## Si on Hf's site near the interface of amorphous HfO2 on amorphous In3GaZn2O8, 2.5 Å into the amorphous HfO2 from interface 1, at a site bonded to 8 O
hybrid DFT (HSE06) results
remark: one site in one model; a metastable level; the glass itself may hold the carrier; involves a charge at which the stack's own anions bond to each other; not converged with the cell's size; this method missed its lab check; includes rebonding
vertical CTL (+3 → +2) referenced to the VBM of a-In3GaZn2O8: 1.96 eV
reorganisation energy released in charge state +2 after vertical charge transition from +3: 1.79 eV
ΔQ (+3/+2): 16.2 amu^½ Å

## interstitial O near the interface of amorphous Al2O3 on amorphous In3GaZn2O8, 2.8 Å into the amorphous In3GaZn2O8 from interface 1, bonded to 1 In + 1 O + 1 Zn at charge +2, bonded to 1 Al + 2 In + 1 Zn at charge -2
hybrid DFT (HSE06) results
remark: one site in one model; the glass itself may hold the carrier; not converged with the cell's size; this method missed its lab check; includes rebonding
vertical CTL (+1 → 0) referenced to the VBM of a-In3GaZn2O8: 3.03 eV
reorganisation energy released in charge state 0 after vertical charge transition from +1: 1.69 eV
vertical CTL (0 → +1) referenced to the VBM of a-In3GaZn2O8: -0.09 eV
reorganisation energy released in charge state +1 after vertical charge transition from 0: 1.44 eV
ΔQ (+1/0): 6.6 amu^½ Å